Simulation summary

We ran r2SCAN+rVV10 on AgBi5Se8 (space group F-43m) and found that its volume is 31 Å³/atom.
We ran r2SCAN on Fe3Mg2Ni9P7 (space group P-6) and found that its volume is 12 Å³/atom.